Computed values

- cubic Ta$_2$WRu (space group Fm$\bar{3}$m): DFT (r2SCAN) formation energy -0.32 eV per atom